LiAs (lithium monoarsenide) (space group P2_12_12_1, #19) / r2SCAN meta-GGA / optical dielectric constant: 10.78 / frequency of the softest optical mode at the Brillouin-zone center: 46 cm⁻¹ / highest zone-centre vibrational frequency including the LO shift: 365 cm⁻¹